formula; case; functional; remark; result
aniline adsorbed on Ge(111), with one H on each top Ge atom; 0.80 intact molecules per nm²; r²SCAN+rVV10; not checked against measurements; E_slab+ads − E_slab − E_ads,free -0.40 eV
atomic chlorine on the aluminum/nickel-terminated NiAl(110) surface precovered with hydrogen at 12.8 atoms/nm²; slab cell with a surface area of 0.94 nm²; rev-vdW-DF2; this method missed its lab check on clean surfaces; "chemisorption or physisorption energy (negative if bound) -3.39 eV; E_ads − E_ads(clean surface), positive if weaker -0.06 eV"
NH3 adsorbed on Ir(100); -; r²SCAN+rVV10//rev-vdW-DF2; the same calculation in rev-vdW-DF2 missed its lab check; chemisorption or physisorption energy (negative if bound) -1.55 eV
CO adsorbed on bare monoclinic ZrO2(001); coverage 0.93 per nm², intact; RPBE-D3//r²SCAN+rVV10; "the surface is metastable, as it has a lower form; a bond of the surface opens"; E_slab+ads − E_slab − E_ads,free -0.67 eV
HCOOH on MeCp-covered Rh(211) (MeCp coverage 1.7 nm⁻²); slab cell with a surface area of 1.78 nm²; rev-vdW-DF2; "this method missed its lab check on clean surfaces; the layer has a lower arrangement that the search missed"; chemisorption or physisorption energy (negative if bound) -1.02 eV
Br adatom on Si-terminated Mo3Si(110) at an Si precoverage of 14.8 nm⁻²; slab cell with a surface area of 1.35 nm²; r²SCAN+rVV10//rev-vdW-DF2; "the same calculation in rev-vdW-DF2 missed its lab check on clean surfaces; the surface itself rearranges; the layer has a lower arrangement that the search missed"; "chemisorption or physisorption energy (negative if bound) -2.86 eV; E_ads − E_ads(clean surface), positive if weaker 0.11 eV"
SiMe2(NMe2)2 adsorbed on bare In0.5Ga0.5As(110); 0.69 intact molecules per nm²; RPBE-D3//r²SCAN+rVV10; "the same calculation in r2SCAN+rVV10 missed its lab check; the alloy is an ordered stand-in"; E_slab+ads − E_slab − E_ads,free -0.92 eV
BCl3 adsorbed on bare Ru(10-10); coverage 1.09 per nm², intact; rev-vdW-DF2; "the same calculation in r2SCAN+rVV10 missed its lab check; at best metastable, as a reacted form is lower in r2SCAN+rVV10"; E_slab+ads − E_slab − E_ads,free -2.29 eV